DFT results

ωB97X-D3(BJ) run on gaseous CoClBr2, name: dibromochlorocobalt finished: r(Co-Cl) = 2.084 Å, Co–Br distance (center to ligand) = 2.222 Å, ∠Br–Co–Br = 119 °, angle between the Co–Br and Co–Cl bonds = 121 °
PBE0-D3(BJ) run on gaseous Cu(NEt2) finished: dipole moment of the molecule, μ = 2.07 D, ε_HOMO = -5.14 eV, calculated HOMO–LUMO gap = 3.04 eV, ZPVE = 359.9 kJ/mol, S°(298 K) = 373 J/(mol K), harmonic frequency of the strongest IR band = 2918 cm-1
ωB97M-V without VV10//ωB97X-D3(BJ) run on gaseous TaCl4(NC4H8), name: tetrachloro(pyrrolidino)tantalum (remark: not checked against measurements) finished: mean electronic polarisability at zero frequency = 23.2 Å³
PBE0-D3(BJ)//ωB97X-D3(BJ) run on gas-phase dissociative ionization e⁻ + ZrCl4(py) → ZrCl3(py)⁺ + Cl + 2 e⁻, py: pyridine (remark: not checked against measurements) finished: E_th (thermochemical, 0 K) = 10.28 eV
r2SCAN+rVV10 run on F-terminated Si(100)-(2×1), one F per dimer atom, etch step (*Ge)(*Si)SiF2 + F2(g) → (*Si)SiF3 + *GeF (F2 breaking the Si-Ge back bond; once the site has reacted with 1 F2; Ge in place of one of the site's Si neighbours), in-plane supercell area: 1.18 nm2 (remark: not checked against measurements; a ligand bridges two atoms, which the equation doesn't show) finished: reaction energy from the separated reactants to the product = -6.99 eV
PBEsol on r2SCAN geometries run on Ir in Fm-3m, W_Ir center (remark: not checked against measurements) finished: solution energy of W relative to bulk W = -1.33 eV
scalar-relativistic Hartree-Fock run on an isolated pair of neutral Pd and Os atoms, lowest electronic state found, head-on collision, by centre-of-mass energy (remark: not checked against measurements; lacks spin-orbit coupling, which matters here) finished: apsis of the collision at 1 eV = 2.105 Å, apsis of the collision at 3 eV = 1.954 Å, apsis of the collision at 10 eV = 1.719 Å, apsis of the collision at 30 eV = 1.462 Å, apsis of the collision at 100 eV = 1.190 Å
DFT-LDA run on R-stacked bilayer MoSe2 sliding from the AbA BcB to the AbA CaC configuration, P_⊥ = 1 GPa, sites bottom → top, anions uppercase (remark: not checked against measurements) finished: unit-cell parameter frozen at the single-layer value = 3.244 Å, electrostatic potential step change (top − bottom, in vacuum) = 168.9 mV, half the magnitude of the change in 2D out-of-plane polarization on switching = 0.748 pC/m, sliding energy barrier = 28.43 meV per unit cell, area-normalised energy barrier to interlayer sliding = 3.119 meV Å⁻², maximum interlayer shear stress = 847 MPa
r2SCAN+rVV10 run on wurtzite AlN with Lu on 25% of the cation sites, stress-free, one quasi-random Al36Lu12N48 cell, single domain (remark: not checked against measurements) finished: e33 = 2.01 C m⁻², e31 = -0.72 C m⁻², e15 = -0.32 C m⁻², effective piezoelectric stress coefficient e31,f of a clamped film = -1.68 C m⁻²
r2SCAN+rVV10 run on polar orthorhombic HfO2(001) thin film (space group Pca2_1) with silicon-terminated NiSi2(001) top and bottom electrodes shorted together, 8 cation planes thick, fluorite-type NiSi2 strained to fit the film, abrupt single-domain model, polarization counted from cubic fluorite, planes counted from the interface that the polarization points away from (remark: not checked against measurements; the electrode is strained by up to 6.7%; an electrode reconstructed) finished: out-of-plane component of the cation–anion relative polar displacement for cation layer 2 = 0.28 Å, out-of-plane component of the cation–anion relative polar displacement for cation layer 3 = 0.28 Å, out-of-plane component of the cation–anion relative polar displacement for cation layer 4 = 0.28 Å, out-of-plane component of the cation–anion relative polar displacement for cation layer 5 = 0.28 Å, out-of-plane component of the cation–anion relative polar displacement for cation layer 6 = 0.29 Å, out-of-plane component of the cation–anion relative polar displacement for cation layer 7 = 0.28 Å
optB88-vdW on rev-vdW-DF2 geometries run on Co(0001) (clean surface), ordered monolayer of the phosphonic acid C4H11O3P (R-PO(OH)2 → RPO3H* + ½ H2, R = butyl), 3.81 × 10¹⁴ molecules/cm², 1 per cell (remark: this kind of calculation missed its lab check; such changes were mostly too negative; noisy by about 0.05 eV) finished: overlayer-induced change in work function ΔW = -1.45 eV
r2SCAN+rVV10 run on anatase polymorph of TiO2 doped substitutionally with 2 Ga (for Ti) and interstitially with 2 Li per 8 formula units, lowest-energy configuration found, relaxed to zero stress, space group P-1 (remark: not checked against measurements) finished: effective coordination number (ECN) of gallium = 6, maximum gallium offset with respect to its site in the ideal structure = 0.04 Å, maximum oxygen offset with respect to its site in the ideal structure = 0.11 Å, average length of the bonds to lithium = 1.919 Å, minimum first-shell bond length R_min of Li = 1.911 Å, effective coordination number (ECN) of lithium = 4.1
hybrid DFT (HSE06) run on polar orthorhombic (Pca21) ZrO2 with La on 6.25% of the cation sites and F on 3.12% of the anion sites, stress-free, one quasi-random Zr30La2O62F2 cell, single domain, axis 1 the long one and 3 along the polarization as counted from fluorite (remark: not checked against measurements) finished: elastic stiffness C44 = 82 GPa, elastic stiffness C55 = 68 GPa, elastic stiffness C66 = 105 GPa
ωB97X-D3(BJ) run on gaseous GaH(AsH3)⁻, doublet, anion of: (arsine)hydridogallium finished: Ga partial atomic charge (Hirshfeld) = -0.58 e, net Hirshfeld charge on the single-atom hydrogen ligand of the central gallium = -0.26 e, Hirshfeld charge on the arsine ligand = -0.17 e, Hirshfeld spin population ρ_spin(Ga) = 0.71, spin population (Hirshfeld) of the terminal hydrogen attached to the central gallium = 0.03, Hirshfeld spin population on the arsine ligand = 0.27
r2SCAN+rVV10//rev-vdW-DF2 run on scission of surface-bound COH into surface-bound OH and a carbon adatom on Ru(0001) (remark: the same calculation in rev-vdW-DF2 missed its lab check) finished: activation energy from the adsorbed reactant = 1.13 eV
ωB97M-V//ωB97X-D3(BJ) run on gaseous CF2ICFI (remark: not checked against measurements) finished: electron affinity (adiabatic, anion in loosely held pieces) = 3.29 eV
HSE06 ΔSCF on r2SCAN+rVV10 geometries run on hydroxyl-covered β-Ga2O3(010) slab with 5.8 terminal and 5.8 bridging OH per nm² of surface, surface Ga atom (bonded to 4 O; 3.4 Å below the surface's top heavy atom; one of 4 alike) (remark: its lab check passed, but had no case like this) finished: ΔBE(Ga 2p3/2) vs. the substrate peak = 0.18 eV
DFT (r2SCAN) run on RuAl in Pm-3m, Ag_Ru center (remark: not checked against measurements) finished: formation energy above that of the most favorable Ag site, at the Ru-rich extreme where the formation energy of a native defect falls to zero = 0.00 eV, formation energy above that of the most favorable Ag site, at the Al-rich extreme where the formation energy of a native defect falls to zero = 0.00 eV, relative formation energy of Ag (most stable site = 0) at chemical potentials midway between the two limits = 0.00 eV
DFT (PBEsol) run on wurtzite AlN with Ca on 8.33% of the cation sites and Hf on 8.33% of the cation sites, stress-free, one quasi-random Al40Ca4Hf4N48 cell, lowest unconstrained path found for polarization reversal in 48 formula units (remark: not checked against measurements) finished: polarization switching barrier = 69.7 meV per formula unit
r2SCAN on r2SCAN+rVV10 geometries run on bare AlN(10-10) surface, C atom (bonded to 2 H, O and C) of intact adsorbed EtOH, adsorption density 1.08 nm⁻² (remark: at best metastable, as a reacted form is lower) finished: Bader effective charge of carbon in the ground state = 0.40 e, Bader atomic charge q(C) in the core-hole final state, hole charge counted = -0.64 e, core-hole-induced increase in the adsorbate's Bader electron count (overestimates CT) = 0.21
r2SCAN+rVV10 run on EtNH2 adsorbed on bare Ge(100), with buckled dimers (p(2×2)), coverage 0.78 per nm², intact finished: shortest bond from adsorbate N to surface Ge = 2.08 Å, largest Δd(C-N) on adsorption = 0.020 Å
DFT (r2SCAN) run on w-Al0.75Sc0.25N with 4.17% As on the anion sublattice, 0 GPa, Al36Sc12N46As2 quasirandom supercell, single configuration, one polar domain (remark: the same calculation in r2SCAN+rVV10 missed its lab check) finished: piezoelectric modulus d33 = 10.6 pm/V, piezoelectric modulus d31 = -4.0 pm/V, piezoelectric modulus d15 = -2.4 pm/V, substrate-clamped piezoelectric response d33,f along c = 7.18 pm/V
harmonic transition-state theory on rev-vdW-DF2 run on reaction cyclo[CH2CH2CH2CH2CH2CH]* → cyclo[CH2CH2CH2CH2CHCH]* + H* on Al-terminated γ-TiAl(110) (remark: this method missed its lab check on barriers) finished: log10 of the rate constant of the forward reaction in s⁻¹ at 200 °C = 3.6, log10 of the rate constant of the forward reaction in s⁻¹ at 300 °C = 5.3, log10 of the rate constant of the forward reaction in s⁻¹ at 400 °C = 6.5, base-10 logarithm of the per-site reverse rate constant in s⁻¹ at 300 °C and unit coverages = 2.2
r2SCAN on HSE06 geometries run on cubic GaAs, Cl_As center, charge +1, spin 1/2, about C3v symmetry, nucleus: Cl with 3 Ga at 2.58 to 2.60 Å, part of the defect, 3.04 Å from the atom with the most spin (remark: this charge is never the stable one) finished: ³⁵Cl quadrupole coupling constant = 22.3 MHz, N↑ − N↓ in the atom's Voronoi cell = 0.075 electrons